Calculations on rhombohedral Al4C3 (R-3m, No. 166) with r²SCAN with HSE06 band edges yield a p-type Fermi-level pinning energy relative to the valence band maximum of 0.00 eV and an n-type Fermi-level limit below the conduction band edge of -0.32 eV.